First-principles data

L21 Pd2MnAl, (111) facet, outermost layer half a layer of Pd, subsurface Mn and, on the other side, outermost layer half a layer of Pd, subsurface Al / DFT-r2SCAN / averaged surface energy E_surf 1.67 J/m^2 / mean tensile surface stress averaged over in-plane directions 1.8 N/m
cubic BaPt4Ge12 (space group No. 204), (100) facet, outermost layer 3 Ge (out of 4 Ge), subsurface 4 Pt and, on the other side, outermost layer Ge (out of 4 Ge), subsurface BaGe4, 4 Ge and 4 Pt / DFT-r2SCAN / averaged surface energy E_surf 0.94 J/m^2 / mean tensile surface stress averaged over in-plane directions -0.2 N/m
monoclinic V3(P2S6)2 (space group No. 5), (001) facet, outermost layer 3 S, subsurface P and V and, on the other side, outermost layer 3 S, subsurface P and 2 V / r2SCAN+rVV10 / averaged surface energy E_surf 0.16 J/m^2 / cleavage energy 19.5 meV/Å^2 / mean tensile surface stress averaged over in-plane directions 0.0 N/m
CoCu3Al4 (space group P4/mmm), (100) surface, ending in Al (out of 4 Al) over CoCu3 and, on the other side, ending in 3 Al (out of 4 Al) over CoCu3 / DFT-r2SCAN / averaged surface energy E_surf 1.90 J/m^2 / mean tensile surface stress averaged over in-plane directions 2.8 N/m
Ag2B2Se3S (space group C2), (210) surface, ending in Se over AgB2Se and, on the other side, ending in S over Ag / DFT-r2SCAN / averaged surface energy E_surf 0.27 J/m^2 / energy of the lowest unoccupied surface state below the CBM 0.70 eV / mean tensile surface stress averaged over in-plane directions 0.7 N/m
orthorhombic Hf2TiIr2In3 (space group No. 38), (011) facet, outermost layer half a layer of HfIn, subsurface In / DFT-r2SCAN / averaged surface energy E_surf 1.66 J/m^2 / mean tensile surface stress averaged over in-plane directions 1.9 N/m
Ba3Bi2O7 (space group I4/mmm), (103) surface, ending in half a plane of Ba over O / DFT-r2SCAN / averaged surface energy E_surf 0.72 J/m^2 / mean tensile surface stress averaged over in-plane directions 0.7 N/m
tetragonal Ti2Ga3 (space group No. 83), (110) facet, outermost layer Ti, subsurface 2 Ga and, on the other side, outermost layer Ga, subsurface TiGa / DFT-r2SCAN / averaged surface energy E_surf 1.67 J/m^2 / mean tensile surface stress averaged over in-plane directions 2.0 N/m
orthorhombic YRh3O6 (space group No. 65), (001) facet, outermost layer Rh2O2, subsurface YRhO4 and, on the other side, outermost layer YRhO4, subsurface Rh2O2 / DFT-r2SCAN / averaged surface energy E_surf 1.55 J/m^2 / mean tensile surface stress averaged over in-plane directions 0.2 N/m
cubic MoAl12 (space group No. 204), (110) facet, outermost layer 2 Al, subsurface 2 Al and Al and, on the other side, outermost layer 2 Al, subsurface 2 Al and 2 Al / DFT-r2SCAN / averaged surface energy E_surf 1.32 J/m^2 / mean tensile surface stress averaged over in-plane directions 0.7 N/m
cubic HfFeRhGa (space group No. 216), (111) facet, outermost layer Hf, subsurface Rh and, on the other side, outermost layer Fe, subsurface Ga / DFT-r2SCAN / averaged surface energy E_surf 2.04 J/m^2 / mean tensile surface stress averaged over in-plane directions 2.0 N/m
orthorhombic Cd4Te3S (space group No. 25), (010) facet, outermost layer CdTe, subsurface CdTe and CdS and, on the other side, outermost layer CdTe, subsurface CdS / r2SCAN+rVV10 / averaged surface energy E_surf 0.38 J/m^2 / mean tensile surface stress averaged over in-plane directions 0.5 N/m
RuB (space group P-6m2), (10-11) surface, ending in B over Ru and, on the other side, ending in Ru over B / DFT-r2SCAN / averaged surface energy E_surf 3.05 J/m^2 / mean tensile surface stress averaged over in-plane directions 2.5 N/m
orthorhombic IrF4 (space group No. 43), (001) facet, outermost layer IrF2, subsurface 2 F and, on the other side, outermost layer 2 F, subsurface IrF2 / DFT-r2SCAN / averaged surface energy E_surf 0.29 J/m^2 / mean tensile surface stress averaged over in-plane directions 0.0 N/m
monoclinic Cu2ZnSnTe2Se2 (space group No. 5), (110) facet, outermost layer Te, subsurface Cu and, on the other side, outermost layer Sn, subsurface Se / r2SCAN+rVV10 / averaged surface energy E_surf 0.67 J/m^2 / mean tensile surface stress averaged over in-plane directions 0.6 N/m
AuCu3-type YbSn3, (100) facet, outermost layer 2 Sn, subsurface YbSn and, on the other side, outermost layer YbSn, subsurface 2 Sn / DFT-r2SCAN / averaged surface energy E_surf 0.65 J/m^2 / mean tensile surface stress averaged over in-plane directions 1.0 N/m
ZrFeP (space group Pnma), (100) surface, ending in Fe over P and, on the other side, ending in Zr over Zr / DFT-r2SCAN / averaged surface energy E_surf 2.28 J/m^2 / mean tensile surface stress averaged over in-plane directions 2.0 N/m
rhombohedral Cu2Cr3TaS8 (space group No. 166), (10-11) facet, outermost layer Cr, subsurface Cu and, on the other side, outermost layer Cu, subsurface 4 S / DFT-r2SCAN / averaged surface energy E_surf 0.90 J/m^2 / mean tensile surface stress averaged over in-plane directions -0.7 N/m
hexagonal ZrRu6P4 (space group No. 187), (10-10) facet, outermost layer half a layer of Ru, subsurface 2 P and, on the other side, outermost layer half a layer of Ru, subsurface 2 Ru / DFT-r2SCAN / averaged surface energy E_surf 2.33 J/m^2 / mean tensile surface stress averaged over in-plane directions 1.7 N/m
C15 LaRh2 (space group No. 227), (110) facet, outermost layer LaRh, subsurface Rh and, on the other side, outermost layer Rh, subsurface LaRh / DFT-r2SCAN / averaged surface energy E_surf 1.73 J/m^2 / mean tensile surface stress averaged over in-plane directions 1.6 N/m
hexagonal HoAgSn (space group No. 186), (0001) facet, outermost layer Ag, subsurface Sn and, on the other side, outermost layer Ho, subsurface Sn / DFT-r2SCAN / averaged surface energy E_surf 1.40 J/m^2 / mean tensile surface stress averaged over in-plane directions 0.2 N/m
triclinic C45H27EuO6 (space group No. 1), (001) facet, outermost layer H (out of HC), subsurface half a layer of H, C (out of HC), C, H and H and, on the other side, outermost layer H, subsurface H, H (out of HC), C, C, half a layer of H, C (out of HC) and C / r2SCAN+rVV10 / averaged surface energy E_surf 0.082 J/m^2 / mean tensile surface stress averaged over in-plane directions 0.0 N/m
tetragonal Y5Al3C4 (space group No. 127), (100) facet, outermost layer Y, subsurface YAl and, on the other side, outermost layer C, subsurface C and Al / DFT-r2SCAN / averaged surface energy E_surf 1.58 J/m^2 / mean tensile surface stress averaged over in-plane directions -0.7 N/m
monoclinic TiNbO4 (space group No. 8), (11-1) facet, outermost layer 3 O, subsurface 2 Ti and, on the other side, outermost layer 3 O, subsurface TiNb2 / DFT-r2SCAN / averaged surface energy E_surf 0.99 J/m^2 / mean tensile surface stress averaged over in-plane directions -0.3 N/m